Computed values

compound, symmetry, case, theory, remark, result
rhombohedral BiSb3Te6, #160, -, r2SCAN+rVV10, -, volume 33.3 Å³ per atom
HfZr3GeSi, C2, -, HSE, -, formation energy -0.83 eV per atom
rhombohedral BaB2SnO6, #148, -0.5% (0001) biaxial strain, GGA-PBEsol, -, lowest optical phonon at the zone centre (negative if imaginary) 89.13 cm⁻¹; mean electronic relative permittivity 3.300; long-wavelength refractive index (mean over directions) 1.817; birefringence (extraordinary less ordinary index) -0.117
rhombohedral Mo2VC2, #166, -, r2SCAN+D3(BJ), -, density of states within about 0.2 eV of the Fermi level 0.520 states/eV per atom
tetragonal CuTiP2, #129, -, GGA-PBEsol, "doubtful: the average over energy may be far from the value at the Fermi level itself, and can even change the other way", density of states within about 0.2 eV of the Fermi level 0.358 states/eV per atom
orthorhombic CN2OS2, #19, -, HSE06+D3(BJ), -, lowest optical phonon at the zone centre (negative if imaginary) 42.15 cm⁻¹
tetragonal Ru2IrSi3, #123, -, PET-OMat-S (machine-learned potential), -, elastic constant C44 76.98 GPa; Poisson's ratio (Hill average) 0.369
monoclinic ordered BCl0.5Br2.5, #6, at a pressure of 4 GPa, rVV10, -, theoretical band gap 3.02 eV
GaAlWO6, P-31c, -, BEEF-vdW, -, lowest optical phonon at the zone centre (negative if imaginary) 99.32 cm⁻¹
cubic Hg3Cu, #221, -, WC, -, density of states within about 0.4 eV of the Fermi level 0.366 states/eV per atom
rhombohedral ScZn3GaSe6, #160, -, PBE0, -, volume 23.8 Å³ per atom
LuInTe2, R3m, -, r²SCAN, doubtful: the gap is so narrow that the bands may be inverted, electron effective mass 0.37 electron masses